Computed values

c-Si, Ru_i center, charge 0, spin 1, about Td symmetry, nucleus: Ru with 10 Si at 2.43 to 2.74 Å, part of the defect and with the most spin
functional: r²SCAN on HSE06 geometries
net spin within the atom's Voronoi cell: 0.979 electrons

4H-SiC, Mg_Si-H_i complex, 4H polytype, charge 0, spin 1/2, on the quasi-cubic site of Si, about C1 symmetry, nucleus: Si with 4 C at 1.86 to 1.91 Å, 1.87 Å from the atom with the most spin
functional: PBEsol on HSE06 geometries
net spin within the atom's Voronoi cell: 0.008 electrons

wurtzite GaN, Ga_N center, charge +3, spin 1/2, about Cs symmetry, nucleus: Ga with 2 N at 2.13 Å and 3 Ga at 2.38 to 2.39 Å, part of the defect and with the most spin
functional: DD-PBE0 on HSE06 geometries
remark: this charge is never the stable one
net spin within the atom's Voronoi cell: 0.320 electrons

alpha-quartz SiO2 (space group P3221), Ga on Si's site next to N on O's site, charge -1, spin 1/2, about C1 symmetry, nucleus: Si with 3 O at 1.62 to 1.63 Å and 1 N at 1.69 Å, 1.69 Å from the atom with the most spin
functional: r²SCAN on HSE06 geometries
net spin within the atom's Voronoi cell: 0.015 electrons